- monoclinic HfO2 (space group P21/c), In on Hf's site next to interstitial Cu, charge +1, spin 1/2, about C1 symmetry, nucleus: O with 1 Cu at 1.93 Å and 3 Hf at 2.15 to 2.21 Å, 1.93 Å from the atom with the most spin: r²SCAN on HSE06 geometries (remark: in a test radical the isotropic part was over 25% off the all-electron value) isotropic ¹⁷O hyperfine coupling a -44.2 MHz, axial ¹⁷O hyperfine coupling b (A∥ = a + 2b) -17.9 MHz
- alpha-quartz SiO2 (space group P3221), C on Si's site next to a vacancy of O, net spin 0 μB at charge -2 and 1 μB at charge -3, in a metastable form at charge -2: HISS (remark: it has rearranged away from the named sites; an unsure charge correction) mass-weighted displacement ΔQ between the charge states (-2/-3) 14.55 amu^½ Å, largest displacement of an atom between the charge states (-2/-3) 1.75 Å
- HfZrO4 (space group P21), K on Zr's site, an ordered alloy: DD-RSH-CAM (remark: a charge may not be stable) zero phonon line (electron capture at charge -2) 4.43 eV, relaxation energy (electron capture at charge -2) 1.69 eV, mean phonon energy (electron capture at charge -2) 63 meV, lower bound on the Huang Rhys factor (electron capture at charge -2) 26.9, classical barrier to nonradiative capture (electron capture at charge -2) 1.11 eV, emission peak if radiative (electron capture at charge -2) 2.74 eV
- clean RuAl(110) surface, ordered monolayer of the alcohol C18H38O (R-OH → RO* + ½ H2, R = octadecyl), surface density 3.19 molecules per nm², 2 in each cell: BEEF-vdW on rev-vdW-DF2 geometries (remark: not checked against measurements; r2SCAN+rVV10's magnetism here may be an artefact) reaction energy per molecule (from the uncoated surface and the gas, negative if favourable) -1.84 eV, work function of the uncoated surface 4.92 eV
- interstitial H in amorphous In-W oxide (In:W = 5:1), Fermi level at the conduction band minimum, against ½H2: DD-PBE0 (remark: a learned potential made the glass; the activation energy is too high, to judge by measurements on In-Ga-Zn oxides) standard deviation over samples of the lowest formation energy plus long-range migration barrier (charge +1) 0.12 eV
- monoclinic (P21/c) Hf0.5Zr0.5O2 with Ba on 3.12% of the cation sites and compensating vacancies on 1.56% of the O sites, clamped to the polar phase's (111) plane at +2% biaxial strain, in its own lowest orientation, one quasi-random Zr16Hf15BaO63 cell: r²SCAN+rVV10 mean bond length of Ba 2.580 Å
- rock-salt PbSe (space group Fm-3m), interstitial K, in the growth that favours it most, with chemical potentials relative to the elements of -1.45 eV for K: r²SCAN+rVV10 with HSE06 band edges (remark: a lower state may be missing; the guest may have taken a host atom's site; not checked against measurements) formation energy with Fermi level at valence band top (charge +1) 1.58 eV, formation energy with Fermi level in mid gap 1.94 eV
- TiN(111) terminated by a full NH layer at the next N lattice sites, reaction N-H* + SiH3(NiPr2) → N-SiH3* + HNiPr2 (first ligand exchange), 0.93 nm² supercell: r²SCAN+rVV10 zero-point correction to the activation barrier (from the adsorbed state) 0.01 eV, zero-point correction to the transition-state energy (relative to the separated reactants) 0.01 eV, zero-point correction to the adsorption energy before reaction 0.00 eV, zero-point correction to the reaction energy (from the separated reactants to the separated products) 0.05 eV
- amorphous InGaZnO_x (In/Ga/Zn molar ratio 2/1/3), O atom (neighbours Zn at 2.08 Å (which has 4 O), In at 2.11 Å (4 O), In at 2.11 Å (5 O), In at 2.35 Å (6 O); 1.98 Å from the defect) at an O vacancy (charge +2; the missing O was bonded to 2 In and 2 Zn; nearest metals Zn at 2.1 Å, In at 2.3 Å, In at 2.3 Å, Zn at 2.4 Å and Zn at 3.5 Å): r²SCAN ΔSCF (remark: not checked against measurements; a learned potential made the glass; without the cell's charged background, about 0.2 eV higher per unit of positive charge) core-level O 1s binding-energy shift (relative to its element's mean in the defect-free film) -0.05 eV
- Ge4SSe3 (space group P-1), H substitutional on S, chemically ordered alloy: hybrid DFT (HSE06) distance from the H atom to its nearest neighbour, Ge (charge +1) 1.79 Å, displacement of the H atom from the lattice site (charge +1) 0.94 Å, distance from the H atom to its nearest neighbour, Ge (charge -1) 1.60 Å, displacement of the H atom from the lattice site (charge -1) 1.06 Å
- a shorted capacitor of wurtzite AlN (0001) between Ti-ended TiN(111) electrodes, 8 cation planes thick, rock-salt TiN strained to fit the film, abrupt single-domain model, with 1 N added for each outermost cation at its top interface, polarized away from the top interface, planes counted from the interface that the polarization points away from: r²SCAN+rVV10 (remark: not checked against measurements; an electrode reconstructed) out-of-plane polar cation-anion offset in cation plane 7 0.57 Å, out-of-plane polar cation-anion offset in cation plane 8 0.61 Å
- AlN (space group P63mc), ordered alloy with Bi on 1 of 8 N sites, wurtzite structure, neutral Al8N7Bi cell of symmetry P3m1, in shear on (10-10) along [-12-10], other stresses relaxed: DFT (r2SCAN) distance between the Al-N neighbours that the load stretches most (at 14% shear strain) 2.149 Å, distance between the Al-N neighbours that the load stretches most (at 15.5% shear strain) 2.194 Å, distance between the Al-N neighbours that the load stretches most (at 17.5% shear strain) 2.263 Å
- InAl3As4 (space group P-43m), Sr on Al's site, an ordered alloy: DFT (r2SCAN) distance from the Sr atom to its nearest neighbour, As (charge 0) 2.86 Å, displacement of the Sr atom from the lattice site (charge 0) 0.48 Å, distance from the Sr atom to its nearest neighbour, As (charge -1) 2.88 Å, displacement of the Sr atom from the lattice site (charge -1) 0.09 Å
- amorphous Ta2O5 with 4.7 OH per nm², Si atom (bonded to N and 3 C) of intact adsorbed SiMe3(NMe2), coverage 0.79 per nm²: HSE06 ΔSCF on r²SCAN+rVV10 geometries (remark: not checked against measurements; one small patch, and a learned potential made the glass; the surface is metastable, as it has a lower form; at best metastable, as a reacted form is lower) core-level Si 2p3/2 binding-energy shift (relative to Si bonded to N and 3 C in gaseous SiMe3(NMe2)) -0.59 eV
- monoclinic zirconium(IV) oxide, complex formed by a N substitutional on O and a Ga substitutional on Zr, ground-state configuration in each charge state: hybrid DFT (HSE06) (remark: not checked against measurements) lowest principal value of the elastic dipole (positive if it expands the crystal) (charge +2, Fermi level at the valence band top) -1.8 eV, middle principal value of the elastic dipole (positive if it expands the crystal) (charge +2, Fermi level at the valence band top) 4.3 eV, highest principal value of the elastic dipole (positive if it expands the crystal) (charge +2, Fermi level at the valence band top) 7.1 eV
- α-dibismuth triselenide, Pt substitutional on Bi, best-case growth conditions for incorporation, μ_Pt = -0.33 eV and μ_Bi = -0.34 eV with the elemental standard states as zero: r²SCAN+rVV10 with HSE06 band edges (remark: not checked against measurements) formation energy with Fermi level at valence band top (charge +3) 1.14 eV, formation energy with Fermi level at valence band top (charge +1) 0.73 eV, formation energy with Fermi level at valence band top (charge 0) 1.52 eV, formation energy with Fermi level at valence band top (charge -1) 2.19 eV, formation energy with Fermi level in mid gap 1.14 eV
- PbZrO3 (space group Pbam), Gd on Pb's site, on the 4h site with 8 O neighbours at a mean 2.73 Å, with the pure elements as reservoirs: rev-vdW-DF2 with HSE06 band edges (remark: the guest's 4f shell is frozen; not checked against measurements) formation energy with Fermi level in mid gap -5.37 eV, most stable charge with Fermi level in mid gap 1 e
- polar o-HfO2 co-doped on the cation sublattice with La (12.5%) and Mo (6.25%), zero stress, single Hf26La4Mo2O64 SQS, single domain, axis 1 ∥ long axis, axis 3 ∥ P (fluorite reference): DFT (PBEsol) (remark: not checked against measurements) elastic constant C11 269 GPa, elastic constant C22 330 GPa, elastic constant C33 332 GPa, elastic constant C23 124 GPa, elastic constant C13 93 GPa, elastic constant C12 116 GPa
- Mo(EtBz)2/H2O thermal ALD process for Mo on Mo(321), doses: 10 Pa for 2 s then 100 Pa for 10 s, with 5 s purges, PhEt: ethylbenzene: a mean-field microkinetic model on RPBE//rev-vdW-DF2 (worse than guessing on published processes) (remark: this model missed its lab check; every site acts as a step edge in the model; the precursor already loosens a ligand as it lands; the model has no sink for the precursor's carbon, so any that stays limits growth; saturation is unsure, as dense layers rebuild the surface; no growth of Mo, with solid C favoured; that may be false, as this functional puts deposition too far uphill; a gap in growth may be false, as a full layer can jam in the model) net Mo growth per cycle (200 °C) 0.00 atoms/nm²
- bond-breaking attack of HF with H3O⁺ on the Si–Si bond of the Si model cluster SiH(SiH3)(OH)-SiH3 in water, 3 extra explicit H2O, [preassociated etchant] = 1 M, associative mechanism: PBE0-D3(BJ)/SMD//B3LYP-D4 (remark: this method missed its lab check; the change with temperature is unreliable) log10 of the Eyring rate per bond in s⁻¹ (80 °C, 1 mol/L of preassociated etchant) -5.1
- shorted FeCAP made of (001)-oriented Pca21 Hf0.5Zr0.5O2 and (100)-oriented, oxygen-terminated RuO2 electrodes, 8 cation planes thick, ordered alloy, rutile RuO2 strained to fit the film, abrupt single-domain model, polarization counted from cubic fluorite, with 1/2 N added for each outermost cation at its top interface, at the bottom electrode: r²SCAN+rVV10 (remark: this method missed its lab check; sensitive to spin; includes any change in the interface's bonding) change in the electron barrier on polarization switching (pointing away from the electrode minus toward it) 1.65 eV, effective screening length 0.168 Å
- gas-phase protolysis Mo(CH2CHCH2)Cp(CO)2 + CH3CH(CH3)OH → Mo(CH3CH(CH3)O)Cp(CO)2 + CH3CHCH2: PBE0-D3(BJ)//ωB97X-D3(BJ) (remark: the same calculation in ωB97M-V missed its lab check on activation energies) activation enthalpy at 298 K (from separated reactants, singlet path) 84.2 kJ/mol
- bare (0001) surface of α-Al2O3, ordered monolayer of the thiol C18H38S (R-SH → RS* + H*, R = octadecyl, H* on a surface anion), surface density 2.56 molecules per nm², 1 in each cell: rev-vdW-DF2 (remark: this kind of calculation missed its lab check) monolayer thickness (from the uncoated surface's top atom to the molecules', not counting H) 12.6 Å
- H2S-covered zinc-blende ZnS(110) (one molecule per topmost Zn, degree of dissociation into SH and H equal to 1/3), band of the wag of SH2 bonded to Zn (mixed with the rock of SH2 bonded to Zn; the higher in wavenumber of 2 such; 2 modes per cell) at the reacting site before the step S-H* + MoO2Cl2 → S-MoO2Cl* + HCl, 1.2 nm² surface cell: rev-vdW-DF2 (remark: not checked against measurements) infrared intensity (per cell, field normal to the surface) 0.1 km/mol
- (V_O + H) near the interface of amorphous SiO2 with overlying monoclinic HfO2(001), 6.2 Å from interface 1 on the amorphous SiO2 side: hybrid DFT (HSE06) (remark: one site in one model) net spin moment (charge state +1) 0.00 μB, length of the H atom's shortest bond, to Si (charge state +1) 1.448 Å, intrinsic atomic orbital (IAO) charge of the H atom (charge state +1) -0.19 e
- bare bixbyite In2O3(111) slab, etch step *InCl + HCl(g) → *InCl-Cl + H (on 1 O) (HCl splitting its H-Cl bond; once the site has reacted with 1 HCl), cell area 1.78 nm²: r²SCAN+rVV10 (remark: not checked against measurements) adsorption energy before reaction (negative if bound) -0.39 eV
- CH3 on Al/Sc-terminated Al3Sc(111) with 5.2 preadsorbed I atoms/nm², supercell area of 1.16 nm²: rev-vdW-DF2 (remark: this method missed its lab check on clean surfaces) adsorption energy (negative if bound) -1.88 eV, change in adsorption energy from the clean surface (positive if weaker) 0.29 eV
- Au on Ni's site in amorphous Ni50Ta50, mean over sites: PBEsol on r²SCAN geometries (remark: the same calculation in r2SCAN missed its lab check; a learned potential made the glass; only 2 sites gave a value; sites were chosen for an easy hop of the host's atom) activation energy of the vacancy hop relative to Ni's own (barrier difference less binding) -0.19 eV
- amorphous ternary oxide containing indium and zinc in a mole ratio of 1 to 1, O atom (bonded to 2 In and 2 Zn; 3.18 Å from the defect) at interstitial H (charge -1; as H on metal; nearest metals Zn at 1.6 Å, Zn at 1.7 Å, In at 3.3 Å, Zn at 3.5 Å and In at 3.6 Å): DFT (r2SCAN) (remark: such values missed their lab check; a learned potential made the glass; usually not the lowest form at this charge) quadrupole coupling C_Q of ¹⁷O 1.32 MHz, field-gradient asymmetry η 0.83
- [Zn(C10H12N2O8)(OH)]³⁻(aq), distorted octahedral, singlet, ligand bound by 2 amine N and 3 carboxyl O; ligand, in any protonation state: ethylenediaminetetraacetate: ωB97M-V/SMD//B3LYP-D4 with no outer waters HOMO energy -8.576 eV, LUMO energy (may be a diffuse state) 0.825 eV, continuum solvation energy -1474.1 kJ/mol, dipole moment (about the center of mass) 13.90 D
- aq. H2O2 oxidation of AlCl2(H2O)-PH2 (Al-P bond, AlP cluster model), stepwise oxidative pathway, 1 M etchant, 3 added explicit waters: ωB97M-V/C-PCM//B3LYP-D4 (remark: this method missed its lab check; probably too high, as this functional overestimates saddles with a long O-O bond; the metal has fewer neighbors than in many solids, so may react far more easily than its film; the metal may hold too few waters; ωB97M-V's barriers on metals are below measured ones) Gibbs energy barrier at 25 °C (largest rise from the reactants or any minimum reached first) 81.7 kJ/mol, log10 of the Eyring rate per bond in s⁻¹ (25 °C, 1 mol/L of etchant) -1.5
- HfB2 (hafnium diboride) (space group P6/mmm), Zn substitutional on B: DFT (r2SCAN) Bader charge of Zn -0.66 e, magnetic moment of Zn 0 μB, relaxation volume 10.1 Å³, shortest Zn-B distance 1.97 Å